Computed values

When the gas-phase reaction Ru(C2H5)Cp(CO) + C6H5OH → RuH(OC6H5)(C2H5)Cp(CO) (second reactant: a molecular model of a phenolic hydroxyl; surface modeled: an oxidised carbon mask, or a resist) is calculated with ωB97X-D3(BJ) (remark: a species has a lower, rearranged form; the path may end in a higher isomer of the product), the d(H–O) of the broken bond in the product is 3.28 Å and the MBO(H···O) for the cleaved bond in the product is 0.00.
When an ordered alloy with Si on 1 of 16 Ge sites in Ge [Fd-3m] (neutral Ge15Si cell of symmetry F-43m, in shear on (111) along [11-2], other stresses relaxed) is calculated with RPBE (remark: not checked against measurements; earlier instabilities weren't tested), the theoretical strength in shear τth (first local maximum of the Cauchy stress) is 5.06 GPa, the critical engineering shear strain at the stress peak is 24.5 % and the Δτ_ideal/τ_ideal(pure host) is 2.5 %.
We ran optB86b-vdW on a bilayer of ZrSSe (S-Zr-Se from the bottom) on ZrS2 in AbC AcB stacking (sites lettered from the bottom, anions in capitals, strained to a common lattice) (remark: not checked against measurements; sensitive to the choice of valence shells) and found that its vdW gap d_vdW (atomic plane to atomic plane) is 2.997 Å.
When a Ge_Si-C_Si pair in beta-Si₃N₄ (spin-polarized, total moment 0 μB at charge state 0 and 1 μB at charge state -1, not the lowest-energy structure but a metastable one at charge state 0) is calculated with DD-r2SCAN (remark: such values missed their lab check), the ΔE_rel at q = 0, initial geometry q = -1 is 1.49 eV, the dimensionless Huang–Rhys coupling constant S for the defect relaxing in charge state 0 from its charge -1 geometry is 20, the effective phonon energy ħΩ in charge state 0, along the 0/-1 configuration coordinate is 69 meV, the effective phonon energy ħΩ in charge state -1, along the 0/-1 configuration coordinate is 42 meV and the free-to-bound emission linewidth at 0 K (hole capture in charge state -1) is 0.46 eV.
We ran RPBE//rev-vdW-DF2 on the reaction MoCp2Cl2(g) + 10/3 N2O(g) → Mo(s) + 4/3 CpH(g) + 10/3 CO(g) + 10/3 N2(g) + 2 HCl(g) (remark: this method missed its lab check, putting depositions too far uphill) and found that its electronic energy of reaction is -4.02 eV, its reaction Gibbs energy at 200 °C with all gaseous species at partial pressures of 1 bar is -8.96 eV, its reaction Gibbs energy at 300 °C with all gaseous species at partial pressures of 1 bar is -9.86 eV and its reaction Gibbs energy at 400 °C with all gaseous species at partial pressures of 1 bar is -10.76 eV.
When atomic Cl on PtSi(011) (axes b < a < c, Si-terminated) precovered with 3.8 CH₃ per square nanometre (1.58 nm² surface supercell) is calculated with RPBE//rev-vdW-DF2 (remark: the same calculation in rev-vdW-DF2 missed its lab check on clean surfaces), the adsorption energy ΔE_ads (exothermic negative) is -3.53 eV and the ΔΔE_ads vs. clean surface (positive = weaker binding) is -0.05 eV.
When Mg on Al's site in a stack of amorphous Al2O3 between TiN(001) electrodes with 5.2 more O per nm² (2.4 Å from the electrode's outer plane at interface 1, at a site bonded to 1 N + 5 O, 8.6×10¹³ per cm²) is calculated with PBEsol (remark: one site in one model), the defect-to-electrode electron transfer (Bader charge analysis) is -0.36 and the Q_Bader(Mg) is 1.73 e.
We ran PBEsol ΔSCF on r2SCAN+rVV10 geometries on a Ti atom (bonded to 4 F, and to 2 O of the surface) of intact adsorbed TiF4 on alpha-quartz SiO₂(0001) bearing 9.7 geminal silanol groups per square nanometer (surface coverage 0.70 nm⁻²) (remark: its lab check passed, but had no case like this; its calibration, in a metal, may not carry over; less sure, as electrons probably drifted into a level that the hole pulls down; less sure for a transition metal in a compound) and found that its Ti 2p3/2 binding energy (referenced to the vacuum level of the adsorbate-free surface, calibrated to one measured line) is 464.73 eV.
When O-deficient site (V_O) with added H close to the a-ZrO₂/a-Al₂O₃ interface (distance from interface 1 into the amorphous ZrO₂: 0.6 Å) is calculated with HISS (remark: one site in one model; a lower structure may be missing; the passivant doesn't stay bonded at the defect; includes a wider rearrangement of the stack; its depth differs with its charge; not checked against measurements), the Eb(H) at constant q = +2 (vs. free H atom, Eb > 0 means bound) is 1.22 eV.
When an isolated Cr adatom on clean m-ZrO₂(1̄11) is calculated with PBEsol (remark: the same calculation in r2SCAN+rVV10 missed its lab check on metal adatoms), the adatom adsorption energy E_ads (gas-phase atom as zero, negative if bound) is -1.772 eV.
We ran rev-vdW-DF2 on Ir(CF3C(O)CC(CF3)O) adsorbed on Ir(100) (remark: this method missed its lab check) and found that its E_form (ref. Ir(s), H₂O(g), CH₄(g), HF(g), H₂(g)) is 9.15 eV.
We ran r2SCAN on an O atom (bonded to 2 Ga and 1 Zn; to 2 Ga and 2 Zn without the defect; 1.68 Å from the defect) at an O vacancy holding one H (charge -1; as H on metal; the missing O was bonded to 1 Ga and 2 Zn; nearest metals Zn at 1.5 Å, Zn at 2.1 Å, Ga at 2.7 Å, Ga at 2.9 Å and Ga at 3.4 Å) in non-crystalline Ga-Zn oxide of metal composition Ga:Zn = 1:1 (remark: such values missed their lab check; a learned potential made the glass; metals trap two of the electrons) and found that its ¹⁷O quadrupolar coupling constant C_Q is 4.70 MHz and its EFG asymmetry parameter η is 0.36.
When extra Cu atom at an interstitial site near the amorphous HfO₂/amorphous In₃GaZn₂O₈ interface (host: amorphous In₃GaZn₂O₈, depth from interface 2: 0.5 Å, coordination at charge +3: 4 O + 1 Zn, at charge +1: 2 O + 1 Zn) is calculated with r2SCAN (remark: one site in one model; includes a wider rearrangement of the stack; not converged with the cell's size), the U_eff = E(q+1) + E(q−1) − 2E(q) at q = +2 is 1.21 eV.
We ran DD-r2SCAN on Co_Ti in antiferrodistortive SrTiO₃ (spin-polarized, total moment 3 μB at charge state 0 and 4 μB at charge state -1, not the lowest-energy structure but a metastable one at charge state 0) (remark: depends on the cell's size; may include a distortion of the host itself; from an extrapolated curve; such barriers missed their lab check, and real ones can be far lower) and found that its nonradiative electron capture barrier in the Marcus approximation, charge state 0 before capture is 0.61 eV, its height of the crossing point above the initial-state minimum in the configuration coordinate diagram, hole capture at q = -1 is 0.03 eV and its Eb (Marcus), hole capture, q = -1 is 0.04 eV.
When the reaction AsH3(g) → AsH2* + H* (dissociative adsorption; AsH2 goes to the B atom and H to the Ge atom) at the two atoms of one dimer (bare Ge and bare B) on clean Ge(001)-2×1 (2.56 nm² cell) is calculated with r2SCAN+rVV10, the d(As-B) of the new bond, product is 2.09 Å and the d(H-Ge) of the new bond, product is 1.54 Å.
We ran HISS on extra O atom at an interstitial site near the amorphous Al₂O₃/amorphous In₃GaZn₂O₈ interface (7.3 Å into the amorphous In3GaZn2O8 from interface 2, bonded to 1 In + 1 O + 1 Zn at charge +2, bonded to 2 In + 2 Zn at charge -2, Fermi level at the VBM of amorphous In3GaZn2O8, against O2 molecules) (remark: one site in one model; not checked against measurements) and found that its E_form(q = +1) is -1.09 eV, its E_form(q = 0) is 0.47 eV, its E_form(q = -1) is 3.03 eV and its E_form(q = -2) is 5.02 eV.
When an O atom (bonded to H and C, and to Pd of the surface) of intact adsorbed iPrOH on bare Pd(111) (coverage 0.95 per nm²) is calculated with RPBE ΔSCF on r2SCAN+rVV10 geometries (remark: not checked against measurements), the core-level O 1s binding-energy shift (relative to O bonded to H and C in gaseous iPrOH, after adding the adsorbate-free surface's work function) is -1.05 eV.
When ZB AlN containing 12.5% lithium and 12.5% tantalum (cation basis) (fully relaxed, single Al₃₆Li₆Ta₆N₄₈ SQS) is calculated with LDA (remark: not checked against measurements), the a-axis length is 4.414 Å.
When an O vacancy near the interface of Al2SiO5 on GaN(0001) (4.0 Å into the amorphous Al2SiO5 from interface 1, the Ga face, (0001), of GaN against Al2SiO5, at a site bonded to 2 Al + 1 Si) is calculated with r2SCAN (remark: one site in one model; shallow levels aren't counted; a nearby site is lower; a lower state of another sort isn't counted; includes a wider rearrangement of the stack; a lower structure may be missing), the stable defect charge at EF − EV = 0, with EV that of GaN is 2 e and the thermodynamically stable charge state at EF = E_CBM in GaN is 0.00 e.
When water-induced rupture of the Ge–Ge bond in the model germanium cluster GeH(OH)₂-GeH₃ with the aid of H₃PO₄ in aqueous medium (3 additional explicit water molecules, 1 M etchant, direct pathway without adduct formation) is calculated with ωB97M-V/SMD//B3LYP-D4 (remark: this method missed its lab check; the change with temperature is unreliable; ωB97M-V's barriers for Ge and SiGe are far above those from measured etch rates), the effective activation Gibbs energy at 80 °C (maximum rise above the lowest preceding minimum, reactants included) is 163.7 kJ/mol, the log10(k_Eyring/s⁻¹) per bond at 80 °C with 1 mol/L etchant is -11.3, the effective activation Gibbs energy at 160 °C (maximum rise above the lowest preceding minimum, reactants included) is 180.4 kJ/mol and the log10(k_Eyring/s⁻¹) per bond at 160 °C with 1 mol/L etchant is -8.8.
We ran RPBE//rev-vdW-DF2 on the decomposition of SiH₃Cl* to SiH₂Cl* + H* over silicon-terminated NbSi₂(101̄2) with preadsorbed chlorine (9.1 atoms/nm²) (1.53 nm² surface supercell) (remark: the surface itself rearranges; the layer rearranges into a lower form than its reference; an adsorbed state may be short-lived; the layer has a lower arrangement that the search missed; counts from the reactant's rearranged layer; the top may be too high, as its layer is in a higher form than the reactant's; the search may have missed a lower arrangement of the layer; may include a further rebuilding of the surface; the barrier may be far too high, as the top wasn't joined to the reactant; no saddle, as the path falls straight to the products; the reactant is unbound in this method, so this means little) and found that its Ea along the proposed path (from the adsorbed reactant) is 1.01 eV.
We ran DD-RSH-CAM on Er on Be's site in wurtzite BeO [P63mc] (remark: the carriers may be the host's own; this method missed its lab check on levels) and found that its ZPL (h⁺ capture at q = 0) is 9.30 eV, its structural relaxation energy after a defect of charge 0 captures a hole is 1.17 eV, its average phonon energy ⟨ħω⟩ for hole trapping at a defect of charge 0 is 106 meV, its Huang–Rhys factor (lower bound) for hole capture in the 0 charge state is 11.0, its ΔEb (classical, nonradiative hole capture, q = 0) is 14.12 eV and its peak emission energy Eem for hole capture at charge 0 (if radiative) is 8.13 eV.
We ran ωB97X-D3(BJ) on the precursor complex of the gas-phase proton-transfer ligand exchange Cu(acac)2 + (CH₃)₂NNH₂ → Cu(CH₃N(CH₃)NH)(acac) + Hacac (doublet; Hacac: acetylacetone (enol), acac: acetylacetonate) and found that its Cu-O bond length (bond that breaks during the reaction) is 1.95 Å, its copper-oxygen bond order from Mayer analysis for the bond that the reaction breaks is 1.07, its H-N bond length (bond that breaks during the reaction) is 1.02 Å, its hydrogen-nitrogen bond order from Mayer analysis for the bond that the reaction breaks is 0.99, its Cu-N bond distance (bond that forms during the reaction) is 2.37 Å and its Mayer bond index of the Cu-N bond that the reaction creates is 0.15.
When a substitutional silicon defect (Si_C) near the Al₂O₃-on-SiC interface (4H polytype, (0001) plane) (5.8 Å into 4H-SiC from interface 2 (C face, (0001̄), 4H-SiC/Al₂O₃), site bonded to 4 Si) is calculated with HSE06 (remark: one site in one model), the net spin magnetic moment in charge state +1 is 1 Bohr magnetons, the nearest-neighbour distance of the Si atom (Si–Si), q = +1 is 2.174 Å, the IAO charge of the Si atom, charge state +1 is -0.12 e and the max. Hirshfeld spin per atom (Si, q = +1) is 0.22 Bohr magnetons.